Simulation summary

gaseous Ga(tBu)3, name: tris(tert-butyl)gallium by G0W0@ωB97X-D3(BJ)//ωB97X-D3(BJ) (remark: not checked against measurements) -> negative of the energy of occupied level 14 relative to vacuum, counted from the highest, degenerate levels grouped 22.0 eV, negative of the energy of occupied level 15 relative to vacuum, counted from the highest, degenerate levels grouped 24.6 eV, negative of the energy of occupied level 16 relative to vacuum, counted from the highest, degenerate levels grouped 25.0 eV, negative of the energy of occupied level 17 relative to vacuum, counted from the highest, degenerate levels grouped 25.0 eV, negative of the energy of occupied level 18 relative to vacuum, counted from the highest, degenerate levels grouped 25.2 eV
gaseous GaMe2(dmp), name: (3-dimethylaminopropyl)dimethylgallium by G0W0@ωB97X-D3(BJ)//ωB97X-D3(BJ) (remark: not checked against measurements) -> negative of the energy of occupied level 14 relative to vacuum, counted from the highest, degenerate levels grouped 17.0 eV, negative of the energy of occupied level 15 relative to vacuum, counted from the highest, degenerate levels grouped 18.9 eV, negative of the energy of occupied level 16 relative to vacuum, counted from the highest, degenerate levels grouped 20.5 eV, negative of the energy of occupied level 17 relative to vacuum, counted from the highest, degenerate levels grouped 20.9 eV, negative of the energy of occupied level 18 relative to vacuum, counted from the highest, degenerate levels grouped 21.2 eV, negative of the energy of occupied level 19 relative to vacuum, counted from the highest, degenerate levels grouped 22.1 eV
gaseous AlCl3(thf), name: trichloro(tetrahydrofuran)aluminium by G0W0@ωB97X-D3(BJ)//ωB97X-D3(BJ) (remark: not checked against measurements) -> negative of the energy of occupied level 14 relative to vacuum, counted from the highest, degenerate levels grouped 16.6 eV, negative of the energy of occupied level 15 relative to vacuum, counted from the highest, degenerate levels grouped 18.5 eV, negative of the energy of occupied level 16 relative to vacuum, counted from the highest, degenerate levels grouped 19.0 eV, negative of the energy of occupied level 17 relative to vacuum, counted from the highest, degenerate levels grouped 21.2 eV, negative of the energy of occupied level 18 relative to vacuum, counted from the highest, degenerate levels grouped 21.4 eV, negative of the energy of occupied level 19 relative to vacuum, counted from the highest, degenerate levels grouped 24.3 eV
gaseous BBr3(OMe2), name: tribromo(dimethyl ether)boron by G0W0@ωB97X-D3(BJ)//ωB97X-D3(BJ) (remark: not checked against measurements) -> negative of the energy of occupied level 14 relative to vacuum, counted from the highest, degenerate levels grouped 23.3 eV, negative of the energy of occupied level 15 relative to vacuum, counted from the highest, degenerate levels grouped 23.4 eV, negative of the energy of occupied level 16 relative to vacuum, counted from the highest, degenerate levels grouped 23.5 eV, negative of the energy of occupied level 17 relative to vacuum, counted from the highest, degenerate levels grouped 24.6 eV, negative of the energy of occupied level 18 relative to vacuum, counted from the highest, degenerate levels grouped 24.9 eV, negative of the energy of occupied level 19 relative to vacuum, counted from the highest, degenerate levels grouped 34.6 eV